Computed values

formula; case; method; remark; result
Si22C22O33H66 model of organosilicate glass (SiCOH) with a methyl-to-silicon ratio of 1; reaction Si-O + CH3OH → Si-OCH3 + H-O of one molecule with one Si-O bond, at one 1.63 Å bond picked as typical, with the attacked Si bonded to 3 O and 1 C, and the leaving O to 2 Si at an angle of 130° to the bond, with the molecule beside it, before it reacts; r2SCAN+rVV10; the glass is a bond-switching model; "Bader charge on the attacked Si atom 3.15 e; leaving O Bader charge -1.64 e; Bader effective charge of the O atom originating from the molecule -1.20 e; Bader charge on the transferred H atom 0.64 e"
WCl6(g) + 3/2 N2H4(g) → W(s) + 3/2 N2(g) + 6 HCl(g); -; optB88-vdW//rev-vdW-DF2; this method missed its lab check, putting depositions too far uphill; "reaction energy without zero-point or thermal corrections 1.18 eV; Gibbs free energy change at 200 °C for gaseous reactants and products each at 1 bar -2.90 eV; Gibbs free energy change at 300 °C for gaseous reactants and products each at 1 bar -3.60 eV; Gibbs free energy change at 400 °C for gaseous reactants and products each at 1 bar -4.30 eV"